DFT (PBEsol) run on Sr₂HfMnO₆ (space group No. 123), +2.4% (001) biaxial strain (remark: not the ground state) finished: volume per atom = 13 Å³/atom
MACE-MPA-0 (machine-learned potential) run on Mg2Sn2GeO8 (space group C2/m) finished: incompressibility = 126 GPa
DFT (PBE) run on ordered Ta₀.₄Nb₀.₆P (space group No. 166) (remark: doubtful) finished: density of states within about 0.2 eV of the Fermi energy = 0.689 states/eV per atom
DFT-LDA run on MgCd₂ZnTe₄ (space group No. 156) finished: theoretical lowest direct bandgap = 0.990 eV
r2SCAN+rVV10 run on ordered Sn₀.₅Ge₀.₅Se₂ (space group No. 164) finished: unit cell dimension a = 3.717 angstrom, c = 12.38 angstrom, density = 5.686 g cm⁻³, mean nearest-neighbour distance = 2.641 angstrom
DFT (PBEsol) run on Pb₂SbNbO₆ (space group No. 25) finished: electron effective mass m* = 0.50 m₀
revPBE+D3(BJ) run on ordered AlP₀.₅Sb₀.₅ (space group No. 166) finished: theoretical electronic band gap = 0.0 eV
MACE-MPA-0 (machine-learned potential) run on Ba₂FeSnO₆ (space group No. 123) (remark: without LO-TO splitting) finished: top zone-centre optical mode = 613 cm^-1
PBE+D3(BJ) run on Ti₂Sn₂S₅Te₃ (space group No. 6), biaxially strained by +2.4% in the (001) plane, cell otherwise fixed finished: density of states within about 0.4 eV of the Fermi energy = 0.382 states/eV per atom, energy relative to the unstrained structure = 9.968 meV atom⁻¹, average in-plane normal stress (+ tensile, − compressive) = 2.779 GPa
PBE+D3(BJ) run on GaS (space group No. 187), biaxially strained by +3% in the (0001) plane, cell otherwise fixed (remark: doubtful) finished: orientationally averaged electronic relative permittivity ε_r,∞ = 6.511, static refractive index n(0) averaged over directions = 2.552 [experiment: unstrained GaS (P63/mmc): refractive index = 2.715 (at 633 nm); unstrained GaS (hexagonal, P63/mmc): electronic permittivity = 6.7 (in the basal plane)]
LDA (VWN) run on NbMoN₂ (space group No. 164), +3% [11̄00]/[0001] shear strain finished: density of states within about 0.2 eV of the Fermi energy = 0.387 states/eV per atom
DFT (PBE) run on Y2GaSn2As (space group Amm2) finished: formation energy from the elements = -0.6 eV atom⁻¹
RPBE run on Zr2VIr3Si3 (space group Amm2) finished: density of states within about 0.2 eV of the Fermi energy = 0.542 states/eV per atom, spin polarisation near the Fermi level = 9.61 %, max. atomic spin moment m_s = 1.307 μ_B
DFT-LDA run on Mg4OsN4 (space group P-43m) finished: density of states within about 0.2 eV of the Fermi energy = 0.839 states/eV per atom
MACE-MPA-0 (machine-learned potential) run on Pb₂TiTaO₆ (space group No. 123) finished: volume per atom = 13 Å³/atom
DFT (PBEsol) run on ordered Si₀.₅Sn₀.₅ (space group No. 44) finished: theoretical electronic band gap = 0.0 eV